TASK gives HgZn3Te4 (space group P3m1) an electron effective mass m* of 0.12 m_0. DFT-PBEsol predicts that K2CaSn2S4 (space group C2/m) has an electron effective mass m* of 0.43 m_0. DFT-PBEsol predicts that Hf1 Li2 Na2 Te4 (space group #21) (remark: doubtful) has an electron effective mass m* of 1.31 m_0. rMGGAC gives Cs1 P1 Zn1 (space group #187) (remark: doubtful) an electron effective mass m* of 0.40 m_0.